First-principles data

Within harmonic transition-state theory on RPBE//rev-vdW-DF2, the reaction Ni(CH3NC(CH3)NCH2)(Me-amd)* → Ni(Me-amd)* + CH3NC(CH3)NCH2* on Al-terminated NiAl(100) (Me-amd: N,N'-dimethylacetamidinate) (remark: an earlier saddle may be higher) is found to have a log10 of the forward rate constant in s⁻¹ (200 °C) of -0.2, a log10 of the forward rate constant in s⁻¹ (300 °C) of 1.9, a log10 of the forward rate constant in s⁻¹ (400 °C) of 3.5 and a log10 of the backward rate constant in s⁻¹ (300 °C, per site at unit coverages) of -3.4.
Within harmonic transition-state theory on RPBE//rev-vdW-DF2, H$_{2}$O* → OH* + H* on Rh(211) at a MeCp precoverage of 1.7 nm⁻² (1.78 nm² surface supercell) (remark: the layer rearranges into a lower form than its reference; the layer has a lower arrangement that the search missed; counts from the reactant's rearranged layer) is found to have a log10 of the forward rate constant in s⁻¹ (200 °C) of 5.5, a log10 of the forward rate constant in s⁻¹ (300 °C) of 6.7 and a log10 of the forward rate constant in s⁻¹ (400 °C) of 7.6.
Within harmonic transition-state theory on r2SCAN+rVV10//rev-vdW-DF2, the reaction Ir(EtCp)(cod)* + O* → Ir(cyclo[CCH2CH2CHCHCH2CH2CH])(EtCp)* + OH* on Ir(111) precovered with 5.0 O per nm² (1.61 nm² cell, cod: 1,5-cyclooctadiene) (remark: the same calculation in rev-vdW-DF2 missed its lab check on clean surfaces' barriers; a lower path, on which other bonds change too, may exist; only an estimate, as no saddle converged; may be too fast, as any rise to the separated fragments isn't counted) is found to have a log10 of the forward rate constant in s⁻¹ (200 °C, per site at unit coverages) of 4.9, a log10 of the forward rate constant in s⁻¹ (300 °C, per site at unit coverages) of 6.2 and a log10 of the forward rate constant in s⁻¹ (400 °C, per site at unit coverages) of 7.2.
the reaction Ti(N(CH3)2)4* → Ti(N(CH3)2)3* + N(CH3)2* on Si-terminated C54-TiSi2(111) precovered with 8.8 Si per nm² (1.82 nm² cell) was studied in harmonic transition-state theory on optB88-vdW//rev-vdW-DF2 (remark: the same calculation in rev-vdW-DF2 missed its lab check on clean surfaces' barriers; the barrier may be far too high, as the path may not begin at the reactant's lowest pose; the search may have missed a lower arrangement of the layer), where its log10 of the forward rate constant in s⁻¹ (200 °C) equals 7.2 and its log10 of the forward rate constant in s⁻¹ (300 °C) equals 8.0.
Within harmonic transition-state theory on r2SCAN+rVV10//rev-vdW-DF2, the splitting of surface-bound CH$_{3}$CH$_{2}$I into surface-bound C$_{2}$H$_{5}$ and I on the molybdenum (110) surface already carrying 2.3 ethylcyclopentadienyl ligands per square nanometer (1.75 nm² surface supercell) (remark: the same calculation in rev-vdW-DF2 missed its lab check on clean surfaces' barriers; the barrier may be too high, as the path starts above the reactants' lowest state; the barrier may be too low, as DFT didn't follow the whole path) is found to have a log10 of the forward rate constant in s⁻¹ (200 °C) of 10.6, a log10 of the forward rate constant in s⁻¹ (300 °C) of 11.1, a log10 of the forward rate constant in s⁻¹ (400 °C) of 11.4 and a log10 of the backward rate constant in s⁻¹ (300 °C, per site at unit coverages) of -7.2.
Within harmonic transition-state theory on RPBE//rev-vdW-DF2, the surface step Al(C$_{2}$H$_{5}$)F* → AlF* + C$_{2}$H$_{5}$* on Al-terminated ZrAl$_{3}$(110) with the D0₂₃ structure is found to have a log10 of the forward rate constant in s⁻¹ (200 °C) of 7.5, a log10 of the forward rate constant in s⁻¹ (300 °C) of 8.4, a log10 of the forward rate constant in s⁻¹ (400 °C) of 9.1 and a log10 of the backward rate constant in s⁻¹ (300 °C, per site at unit coverages) of 11.3.
Within harmonic transition-state theory on r2SCAN+rVV10//rev-vdW-DF2, the reaction SiI2* → SiI* + I* on Si-terminated HfSi(210) (axes b < c < a) (remark: the same calculation in rev-vdW-DF2 missed its lab check on barriers) is found to have a log10 of the forward rate constant in s⁻¹ (200 °C) of 10.4, a log10 of the forward rate constant in s⁻¹ (300 °C) of 10.8, a log10 of the forward rate constant in s⁻¹ (400 °C) of 11.1, a log10 of the backward rate constant in s⁻¹ (300 °C, per site at unit coverages) of 10.4 and a log10 of the reaction probability per collision from the gas (300 °C) of 0.0.
Within harmonic transition-state theory on rev-vdW-DF2, the reaction RhCl(CO)2* → RhCl(CO)* + CO* on Si-terminated MnP-type RhSi(011) (axes b < a < c) precovered with 7.6 Cl per nm² (1.58 nm² surface supercell) (remark: this method missed its lab check on clean surfaces' barriers; the layer rearranges into a higher form than its reference, and a lower one may exist; an adsorbed state may be short-lived; may be too fast, as any rise to the separated fragments isn't counted) is found to have a log10 of the forward rate constant in s⁻¹ (200 °C) of 6.6, a log10 of the forward rate constant in s⁻¹ (300 °C) of 7.8 and a log10 of the forward rate constant in s⁻¹ (400 °C) of 8.6.
Within harmonic transition-state theory on optB88-vdW//rev-vdW-DF2, the SiFCH$_{3}$* → CH$_{3}$* + SiF* step on the Ni/Si-terminated NiSi(010) slab (bulk axes ordered b < a < c) (remark: the same calculation in rev-vdW-DF2 missed its lab check on barriers) is found to have a log10 of the forward rate constant in s⁻¹ (200 °C) of 5.3, a log10 of the forward rate constant in s⁻¹ (300 °C) of 6.5, a log10 of the forward rate constant in s⁻¹ (400 °C) of 7.3 and a log10 of the backward rate constant in s⁻¹ (300 °C, per site at unit coverages) of 4.0.
dissociation of adsorbed cyclo[CH$_{2}$CH$_{2}$CH$_{2}$CH$_{2}$CH] into cyclo[CH$_{2}$CH$_{2}$CH$_{2}$CHCH]* and H* on Cu(111) was studied in harmonic transition-state theory on RPBE//rev-vdW-DF2, where its log10 of the forward rate constant in s⁻¹ (200 °C) equals 7.1, its log10 of the forward rate constant in s⁻¹ (300 °C) equals 8.1, its log10 of the forward rate constant in s⁻¹ (400 °C) equals 8.9 and its log10 of the backward rate constant in s⁻¹ (300 °C, per site at unit coverages) equals 5.9.
the reaction AlH(hfac)* → Al(hfac)* + H* on Al/Cu-terminated η2-CuAl(001) (axes b < c < a) (hfac: hexafluoroacetylacetonate) was studied in harmonic transition-state theory on r2SCAN+rVV10//rev-vdW-DF2 (remark: the same calculation in rev-vdW-DF2 missed its lab check on barriers), where its log10 of the forward rate constant in s⁻¹ (200 °C) equals 1.2, its log10 of the forward rate constant in s⁻¹ (300 °C) equals 3.4, its log10 of the forward rate constant in s⁻¹ (400 °C) equals 4.9 and its log10 of the backward rate constant in s⁻¹ (300 °C, per site at unit coverages) equals 9.4.
Within harmonic transition-state theory on optB88-vdW//rev-vdW-DF2, the reaction RuCl₄* + H* → RuCl₃* + HCl* on Al-terminated RuAl(100) precovered with 16.7 H per nm² (lateral cell area: 1.07 nm²) (remark: the same calculation in rev-vdW-DF2 missed its lab check on clean surfaces' barriers; the layer rearranges into a higher form than its reference, and a lower one may exist; it may split as it lands; the barrier may be too high, as the path starts above the reactants' lowest state; only an estimate, as no saddle converged; may be too fast, as any rise to the separated fragments isn't counted; further bonds break past the saddle) is found to have a log10 of the forward rate constant in s⁻¹ (200 °C, per site at unit coverages) of -29.4, a log10 of the forward rate constant in s⁻¹ (300 °C, per site at unit coverages) of -22.0 and a log10 of the forward rate constant in s⁻¹ (400 °C, per site at unit coverages) of -16.8.
Within harmonic transition-state theory on rev-vdW-DF2, the reaction Al(EtCp)(CH3)* → Al(CH3)* + (EtCp)* on Al-terminated Ni2Al3(10-11) (remark: this method missed its lab check on barriers; an adsorbate's ring lies on the surface, and has nearly left its metal) is found to have a log10 of the forward rate constant in s⁻¹ (200 °C) of 11.4, a log10 of the forward rate constant in s⁻¹ (300 °C) of 11.6 and a log10 of the forward rate constant in s⁻¹ (400 °C) of 11.8.
the reaction Ru(CH2CHCH2)2(cod)* → Ru(cyclo[CCH2CH2CHCHCH2CH2CH])(CH2CHCH2)2* + H* on Ru(0001) precovered with 7.5 CO per nm² (1.59 nm² cell, cod: 1,5-cyclooctadiene) was studied in harmonic transition-state theory on RPBE//rev-vdW-DF2 (remark: the barrier may be too high, as the path starts above the reactants' lowest state; may be too fast, as any rise to the separated fragments isn't counted; the reactant is unbound in this method, so this means little), where its log10 of the forward rate constant in s⁻¹ (200 °C) equals -10.1, its log10 of the forward rate constant in s⁻¹ (300 °C) equals -6.1 and its log10 of the forward rate constant in s⁻¹ (400 °C) equals -3.3.
Within harmonic transition-state theory on rev-vdW-DF2, the reaction Al(CH3CH(CH2)CH3)3F* + IrF5* → Al(CH3CH(CH2)CH3)2F* + Ir(CH3CH(CH2)CH3)F5* on Al/Ir-terminated IrAl(110) (remark: this method missed its lab check on barriers; a bond is so stretched that an adsorbate may be little more than its pieces; the barrier may be far too high, as the path may not begin at the reactant's lowest pose; the path may not begin at the reactant's pose; only an estimate, as no saddle converged) is found to have a log10 of the forward rate constant in s⁻¹ (200 °C, per site at unit coverages) of 2.2, a log10 of the forward rate constant in s⁻¹ (300 °C, per site at unit coverages) of 4.0, a log10 of the forward rate constant in s⁻¹ (400 °C, per site at unit coverages) of 5.2 and a log10 of the backward rate constant in s⁻¹ (300 °C, per site at unit coverages) of -3.0.
Within harmonic transition-state theory on RPBE//rev-vdW-DF2, SiBrN(CH$_{3}$)$_{2}$(ads) → SiN(CH$_{3}$)$_{2}$(ads) + Br(ads) on clean Si-terminated ZrSi$_{2}$(021), axes c < a < b (remark: the barrier may be too low, as DFT didn't follow the whole path) is found to have a log10 of the forward rate constant in s⁻¹ (200 °C) of 10.9, a log10 of the forward rate constant in s⁻¹ (300 °C) of 11.2, a log10 of the forward rate constant in s⁻¹ (400 °C) of 11.4 and a log10 of the backward rate constant in s⁻¹ (300 °C, per site at unit coverages) of 3.1.
Within harmonic transition-state theory on RPBE//rev-vdW-DF2, the reaction CoH(PF$_{3}$)$_{4}$* → CoH(PF$_{3}$)$_{3}$* + PF$_{3}$* on the Co/Si termination of CoSi(100) precovered by H at 10.2 per nm² (1.56 nm² surface supercell) (remark: only an estimate, as no saddle converged; may be too fast, as any rise to the separated fragments isn't counted; the reactant is unbound in this method, so this means little) is found to have a log10 of the forward rate constant in s⁻¹ (200 °C) of -25.0, a log10 of the forward rate constant in s⁻¹ (300 °C) of -18.7 and a log10 of the forward rate constant in s⁻¹ (400 °C) of -14.3.
the reaction Co(tmeda)Cl2* → Co(tmeda)Cl* + Cl* on Si-terminated CoSi2(111) precovered with 8.1 H per nm² (1.49 nm² cell, tmeda: tetramethylethylenediamine) was studied in harmonic transition-state theory on r2SCAN+rVV10//rev-vdW-DF2 (remark: the same calculation in rev-vdW-DF2 missed its lab check on clean surfaces' barriers; an adsorbed state may be short-lived; it may split as it lands; the layer has a lower arrangement that the search missed; the barrier may be far too high, as the path may not begin at the reactant's lowest pose; the barrier may be far too high, as the top wasn't joined to the reactant; no saddle, as the path falls straight to the products; may be too fast, as any rise to the separated fragments isn't counted), where its log10 of the forward rate constant in s⁻¹ (200 °C) equals 7.5, its log10 of the forward rate constant in s⁻¹ (300 °C) equals 8.2 and its log10 of the forward rate constant in s⁻¹ (400 °C) equals 8.7.
Within harmonic transition-state theory on rev-vdW-DF2, the reaction MoO(OH)Br2* → MoOBr2* + OH* on Mo/Si-terminated tetragonal MoSi2(110) (remark: this method missed its lab check on barriers) is found to have a log10 of the forward rate constant in s⁻¹ (200 °C) of 4.8, a log10 of the forward rate constant in s⁻¹ (300 °C) of 6.0, a log10 of the forward rate constant in s⁻¹ (400 °C) of 6.9 and a log10 of the backward rate constant in s⁻¹ (300 °C, per site at unit coverages) of 7.4.
the reaction AlH(CH3)2* → Al(CH3)2* + H* on Al-terminated Al3Ta(110) precovered with 17.2 Al per nm² (1.4 nm² cell) was studied in harmonic transition-state theory on RPBE//rev-vdW-DF2, where its log10 of the forward rate constant in s⁻¹ (200 °C) equals 7.4, its log10 of the forward rate constant in s⁻¹ (300 °C) equals 8.3, its log10 of the forward rate constant in s⁻¹ (400 °C) equals 8.9, its log10 of the backward rate constant in s⁻¹ (300 °C, per site at unit coverages) equals 9.7 and its log10 of the reaction probability per collision from the gas (300 °C) equals -4.2.
the reaction Si2H6* + Cl* → SiH3SiH2* + HCl* on Ni-terminated δ-Ni2Si(100) (axes b < a < c) precovered with 5.7 Cl per nm² (1.05 nm² cell) was studied in harmonic transition-state theory on rev-vdW-DF2 (remark: this method missed its lab check on clean surfaces' barriers; the layer rearranges into a higher form than its reference, and a lower one may exist; it may split as it lands), where its log10 of the forward rate constant in s⁻¹ (200 °C, per site at unit coverages) equals -1.7, its log10 of the forward rate constant in s⁻¹ (300 °C, per site at unit coverages) equals 0.9 and its log10 of the forward rate constant in s⁻¹ (400 °C, per site at unit coverages) equals 2.8.
cleavage of hydrogen from surface-bound SiH$_{2}$I$_{2}$, with SiHI$_{2}$ and H both staying adsorbed, on NbSi$_{2}$(10$\bar{1}$2) terminated by silicon was studied in harmonic transition-state theory on RPBE//rev-vdW-DF2 (remark: an adsorbate has partly split; the barrier may be far too high, as the top wasn't joined to the reactant; it probably has a faster way to split; no saddle, as the path falls straight to the products; further bonds break past the saddle), where its log10 of the forward rate constant in s⁻¹ (200 °C) equals 10.1, its log10 of the forward rate constant in s⁻¹ (300 °C) equals 10.6 and its log10 of the forward rate constant in s⁻¹ (400 °C) equals 10.9.
Within harmonic transition-state theory on rev-vdW-DF2, the reaction Cu(hfac)2* → Cu(hfac)* + hfac* on Al/Cu-terminated θ-CuAl2(101) (hfac: hexafluoroacetylacetonate) (remark: this method missed its lab check on barriers; a bond is so stretched that an adsorbate may be little more than its pieces; the program warned about an electronic state; it probably has a faster way to split; no saddle was found on the path; further bonds break past the saddle) is found to have a log10 of the forward rate constant in s⁻¹ (200 °C) of 13.0, a log10 of the forward rate constant in s⁻¹ (300 °C) of 13.1 and a log10 of the forward rate constant in s⁻¹ (400 °C) of 13.1.
the reaction W(CH$_{3}$)$_{6}$* → W(CH$_{3}$)$_{5}$* + CH$_{3}$* on Si-terminated tetragonal WSi$_{2}$(112) precovered with 4.8 I per nm² (1.24 nm² surface supercell) was studied in harmonic transition-state theory on rev-vdW-DF2 (remark: this method missed its lab check on clean surfaces' barriers; the barrier may be too high, as the path starts above the reactants' lowest state; the surface itself rearranges; the layer rearranges into a higher form than its reference, and a lower one may exist; the path may rise further; only an estimate, as no saddle converged; may be too fast, as any rise to the separated fragments isn't counted), where its log10 of the forward rate constant in s⁻¹ (200 °C) equals 3.6, its log10 of the forward rate constant in s⁻¹ (300 °C) equals 5.1, its log10 of the forward rate constant in s⁻¹ (400 °C) equals 6.1 and its log10 of the reaction probability per collision from the gas (300 °C, if the layer doesn't block it) equals -8.5.